Simulation summary

Q: What does r²SCAN give for La₂Ga₆Sn intermetallic (space group P-3m1, #164)?
A: The ΔHf is -0.53 eV per atom.

Q: What does r²SCAN give for C1b MnAuSb?
A: The ΔHf is -0.20 eV per atom.

Q: What does r²SCAN give for Cu₃BrF₄ (space group C2/c, #15)?
A: The ΔHf is -1.41 eV per atom.

Q: What does r²SCAN give for Y2TiPt4Ga3 (space group P-4m2)?
A: The ΔHf is -1.05 eV per atom.

Task: estimate the r²SCAN result for AuCu3-type YbSn₃.
Answer: ΔHf -0.42 eV per atom
In the lab, it shows a formation enthalpy of -42.1 kcal/mol (AuCu3 type).

Task: estimate the r²SCAN result for Sc₅Ru₄Ge (scandium ruthenium germanide) (space group P4/mmm, #123).
Answer: ΔHf -0.65 eV per atom

Q: What does r²SCAN give for YNb₃Se₆ (yttrium niobium selenide) (space group P6₃/mcm, #193)?
A: The ΔHf is -1.34 eV per atom.

Q: What does r²SCAN give for Y6Ni2In (space group Immm)?
A: The ΔHf is -0.35 eV per atom.

Task: estimate the r²SCAN result for PbLuCuS3 (space group Cmcm).
Answer: ΔHf -1.27 eV per atom

Q: What does r2SCAN+rVV10 give for C₁₀H₆N₂O₄ (space group C2/c, #15)?
A: The ΔHf is -0.17 eV per atom.

Task: estimate the r²SCAN result for Hf₃Ru₄Sb (hafnium ruthenium antimonide) (space group R-3m, #166).
Answer: ΔHf -0.69 eV per atom

Task: estimate the r²SCAN result for Nb₂Ni₂Ir intermetallic (space group P4/mbm, #127).
Answer: ΔHf -0.39 eV per atom

Q: What does r²SCAN give for Sr2NiZn6Ga (space group R-3m)?
A: The ΔHf is -0.25 eV per atom.

Q: What does r2SCAN+rVV10 give for Pd₅PtSe₁₂ (palladium platinum selenide) (space group C2/m, #12)?
A: The ΔHf is -0.33 eV per atom.

Task: estimate the r²SCAN result for CaTi₂Al₂₀ intermetallic (space group Fd-3m, #227).
Answer: ΔHf -0.20 eV per atom

Task: estimate the r2SCAN+rVV10 result for RbIn2AcCl6 (space group R3).
Answer: ΔHf -1.96 eV per atom

Q: What does r²SCAN give for Ca₂ZnAl intermetallic (space group P4/mmm, #123)?
A: The ΔHf is -0.22 eV per atom.

Task: estimate the r²SCAN result for Fe3Co (space group P4/nmm).
Answer: ΔHf -0.13 eV per atom

Task: estimate the r2SCAN+rVV10 result for Rb₄PoS (space group R-3m, #166).
Answer: ΔHf -1.12 eV per atom

Q: What does r2SCAN+rVV10 give for C14H14CdN6O3S2 (space group C2/c)?
A: The ΔHf is -0.22 eV per atom.

Q: What does r²SCAN give for CaMg₉Au₃ intermetallic (space group C2/m, #12)?
A: The ΔHf is -0.35 eV per atom.

Q: What does r²SCAN give for Y₂MgAu₃ intermetallic (space group P-3m1, #164)?
A: The ΔHf is -0.84 eV per atom.

Q: What does r²SCAN give for CeCoSiH (space group P4/nmm, #129)?
A: The ΔHf is -0.69 eV per atom.

Task: estimate the r²SCAN result for Li₄AlAsO₆ (space group C2, #5).
Answer: ΔHf -2.32 eV per atom